Simulation summary

Ir on Zr's site in amorphous Ni50Zr50 (mean over sites) was studied in r2SCAN meta-GGA (remark: not checked against measurements; a learned potential made the glass; only 1 site gave a value; sites were chosen for an easy hop of the host's atom), where its vacancy-mediated migration barrier into an adjacent Zr vacancy equals 0.79 eV.
Within RPBE on r²SCAN geometries, Cu substituted at the Zr position in non-crystalline ZrB2 (site-averaged) (remark: not checked against measurements; a learned potential made the glass; some hops end in hardly any well; sites were chosen for an easy hop of the host's atom) is found to have a vacancy-mediated migration barrier into an adjacent Zr vacancy of 0.60 eV.
Mo on Zr's site in amorphous ZrB2 (mean over sites) was studied in r2SCAN meta-GGA (remark: not checked against measurements; a learned potential made the glass; the electronic state varies in some hops; sites were chosen for an easy hop of the host's atom), where its vacancy-mediated migration barrier into an adjacent Zr vacancy equals 2.18 eV and its ΔQ relative to Zr self-diffusion (ΔEm − Eb, vacancy mechanism, Eb > 0 for attraction) equals 0.88 eV.